DFT results

Formula; Symmetry; Functional; net magnetic moment μ [μB/atom]
CuLiO2; P3m1, no. 156; r²SCAN+rVV10; 0.00
lutetium iodide (LuI3); R-3, no. 148; r²SCAN+D4; 0.00
Ni2Nb3MgB4; Pmmm, no. 47; DFT (PBE); 0.00
Ni12SrB6; R-3m, no. 166; DFT (PBE); 0.00